r2SCAN+rVV10 gives P42/mnm CoF2(100) on P63/mmc MoTe2(0001) a work per unit area to separate the interface into two free surfaces of 0.303 J m-2, a shortest interatomic distance across the interface of 3.19 angstrom and an interfacial dipole energy of 0.300 eV. HSE06 + spin-orbit coupling predicts that the AlAs–GaSb₀.₁₂₅As₀.₈₇₅ heterointerface (substrate: GaAs₀.₇₅Sb₀.₂₅(001)) has a CBO (GaSb0.125As0.875 − AlAs) of -0.260 eV, a VBO (AlAs − GaSb0.125As0.875) of -0.700 eV, a calculated energy gap of AlAs of 1.83 eV and a calculated energy gap of GaSb0.125As0.875 of 0.873 eV. r2SCAN+rVV10 predicts that fcc Au (100) on cubic CaS (100) (remark: this method failed a lab check: work of separation) has a work per unit area to separate the interface into two free surfaces of 0.945 J m-2. r2SCAN+rVV10 gives tetragonal ScVO₄ (101) on rhombohedral InGaZnO₄ (11-20) a work per unit area to separate the interface into two free surfaces of 1.13 J m-2, a shortest interatomic distance across the interface of 1.98 angstrom and an interfacial dipole energy of -0.929 eV. r2SCAN predicts that η-Hf₃N₂ has a formation enthalpy of -1.64 eV/atom. r2SCAN+rVV10 with HSE06 band edges gives Fd-3m MgCu2(110) on Imma MgB7(010) (remark: this method failed a lab check: a barrier's change between two metals on one substrate) an electron injection barrier of 1.06 eV and a hole injection barrier of 1.10 eV. r2SCAN+rVV10 with HSE06 band edges predicts that cubic SrTl (110) on a cubic La₂O₃ (110) substrate (remark: this method failed a lab check: a barrier's change between two metals on one substrate) has an electron injection barrier of 0.890 eV and a hole injection barrier of 4.02 eV. r2SCAN+rVV10 predicts that orthorhombic ScAlN₂ (110) [wurtzite (10-10)] on cubic GaAs (110) has a work per unit area to separate the interface into two free surfaces of 1.07 J m-2, a shortest interatomic distance across the interface of 1.95 angstrom and an interfacial dipole energy of -1.45 eV. r2SCAN+rVV10 with HSE06 band edges gives the monolayer SnS₂/HfSiS interface (remark: this method failed a lab check: a barrier's change between two contacts, against spectra) an electron injection barrier of 0.266 eV and a hole injection barrier of 2.20 eV. r2SCAN+rVV10 predicts that tetragonal SrWO₄ (001) on cubic SrO (100) has a work per unit area to separate the interface into two free surfaces of 0.785 J m-2, a shortest interatomic distance across the interface of 2.54 angstrom and an interfacial dipole energy of 1.61 eV. r2SCAN+rVV10 predicts that fluorite CaF₂ (111) on orthorhombic AlTaO₄ (010) has a work per unit area to separate the interface into two free surfaces of 0.998 J m-2, a shortest interatomic distance across the interface of 1.82 angstrom and an interfacial dipole energy of -1.14 eV. r2SCAN+rVV10 predicts that I41/amd Mo2N(001) on P63mc CdS(10-10) (remark: this method failed a lab check: work of separation) has a work per unit area to separate the interface into two free surfaces of 1.50 J m-2. r2SCAN+rVV10 with HSE06 band edges predicts that Fd-3m LaMg2(110) on Pm-3m RbHgF3(110) (remark: this method failed a lab check: a barrier's change between two metals on one substrate) has an electron injection barrier of 0.00380 eV and a hole injection barrier of 2.22 eV. r2SCAN+rVV10 with HSE06 band edges gives a monoclinic Ga₄GeO₈ (20-1)/hexagonal MgTe (10-10) heterostructure, fit 2 a VBO (Ga₄GeO₈ − MgTe) of -3.00 eV and a CBO (Ga₄GeO₈ − MgTe) of -1.86 eV. r2SCAN+rVV10 with HSE06 band edges predicts that a rock-salt LiF (100)/tetragonal BaHfN₂ (001) heterostructure has a VBO (LiF − BaHfN₂) of -5.71 eV and a CBO (LiF − BaHfN₂) of 3.99 eV. r2SCAN+rVV10 gives trigonal BaMg₂P₂ (0001) on hexagonal MoS₂ (0001) a work per unit area to separate the interface into two free surfaces of 0.489 J m-2, a shortest interatomic distance across the interface of 2.77 angstrom and an interfacial dipole energy of -0.738 eV. r2SCAN gives ordered Mg₀.₇₅Zn₀.₂₅Te in P-43m an adhesion work on the Ag(111) surface (r2SCAN meta-GGA) of 0.50 J m-2 and a W_ad/W_coh with Ag(111) (r2SCAN) of 0.28. a dielectric-dependent hybrid + spin-orbit coupling gives the Ba₀.₅Ca₀.₅Hf₀.₂₅Sn₀.₇₅O₃–BaGeO₃ heterointerface (substrate: KNbO₃(001)) a VBO (Ba₀.₅Ca₀.₅Hf₀.₂₅Sn₀.₇₅O₃ − BaGeO₃) of -0.795 eV, a calculated energy gap of Ba₀.₅Ca₀.₅Hf₀.₂₅Sn₀.₇₅O₃ of 5.24 eV and a calculated energy gap of BaGeO₃ of 1.70 eV. r2SCAN+rVV10 gives hexagonal Nb₃Te₄ (10-10) on tetragonal CuBSe₂ (101) a shortest interatomic distance across the interface of 2.57 angstrom and an interfacial dipole energy of -0.761 eV. r2SCAN+rVV10 predicts that hexagonal YB₂ (10-11) on perovskite SrBiO₃ (010) has a shortest interatomic distance across the interface of 1.36 angstrom and an interfacial dipole energy of -0.450 eV. HSE06 + spin-orbit coupling gives the InSb₀.₉₃₇₅As₀.₀₆₂₅–Ga₀.₄₃₇₅In₀.₅₆₂₅Sb heterointerface (substrate: InP₀.₀₆₂₅Sb₀.₉₃₇₅(110)) (remark: a layer has next to no gap) a CBO (Ga0.4375In0.5625Sb − InSb0.9375As0.0625) of -0.0694 eV, a VBO (InSb0.9375As0.0625 − Ga0.4375In0.5625Sb) of -0.0789 eV, a calculated energy gap of InSb0.9375As0.0625 of 0.0108 eV and a calculated energy gap of Ga0.4375In0.5625Sb of -0.138 eV. r2SCAN+rVV10 with HSE06 band edges gives Amm2 KNbO3(010) on Pm-3m SrTiO3(100), fit 3 a VBO (KNbO₃ − SrTiO₃) of -1.28 eV and a CBO (KNbO₃ − SrTiO₃) of -1.32 eV. r2SCAN+rVV10 predicts that fcc Al (100) on monoclinic SrGa₄O₇ (110) has a shortest interatomic distance across the interface of 1.76 angstrom and an interfacial dipole energy of 0.941 eV. r2SCAN+rVV10 gives fcc Ag (100) on monoclinic Ir₄Si₅ (001) a work per unit area to separate the interface into two free surfaces of 2.27 J m-2, a shortest interatomic distance across the interface of 2.39 angstrom and a contact potential across the interface of -0.0195 eV.